Computed values

Within r2SCAN+rVV10, a free-standing (110) film of 6 cation layers cut from tetragonal (P42/nmc) Hf0.5Zr0.5O2 (indexed on a 3.6 × 3.6 × 5.2 Å cell, Hf and Zr in alternate planes, with 2 HCl taken up on each face per 26 Å² cell) (remark: not checked against measurements; it may have no barrier to the lower form; only metastable) is found to have a layer-averaged bond length for cation layer 1 (layer 1 outermost, both faces averaged) of 2.197 Å, a layer-averaged bond length for cation layer 2 (layer 1 outermost, both faces averaged) of 2.155 Å and a layer-averaged bond length for cation layer 3 (layer 1 outermost, both faces averaged) of 2.148 Å. a slab model of the tetragonal HfO2 (110) surface (P42/nmc, free-standing, 6 cation layers) (indexed on a 3.6 × 3.6 × 5.2 Å cell, with 2 HF taken up on each face per 26 Å² cell) was studied in r2SCAN+rVV10 (remark: not checked against measurements; it may have no barrier to the lower form; only metastable), where its layer-averaged bond length for cation layer 1 (layer 1 outermost, both faces averaged) equals 2.165 Å, its layer-averaged bond length for cation layer 2 (layer 1 outermost, both faces averaged) equals 2.123 Å and its layer-averaged bond length for cation layer 3 (layer 1 outermost, both faces averaged) equals 2.146 Å.